First-principles data

a collision-limit estimate on CCSD(T)//PBE0-D3(BJ) predicts that the gas-phase reaction BCl2(OMe) → BCl2 + OMe (remark: not checked against measurements) has an upper-limit estimate of log10(k_∞ / s⁻¹) at T = 200 °C of -43.9, an upper-limit estimate of log10(k_∞ / s⁻¹) at T = 300 °C of -32.9 and an upper-limit estimate of log10(k_∞ / s⁻¹) at T = 400 °C of -25.3.

a collision-limit estimate on CCSD(T)//PBE0-D3(BJ) predicts that the gas-phase reaction AlMe2(NC4H8) → AlMe2 + NC4H8 (NC4H8: pyrrolidino) (remark: not checked against measurements) has an upper-limit estimate of log10(k_∞ / s⁻¹) at T = 200 °C of -24.7, an upper-limit estimate of log10(k_∞ / s⁻¹) at T = 300 °C of -17.0 and an upper-limit estimate of log10(k_∞ / s⁻¹) at T = 400 °C of -11.6.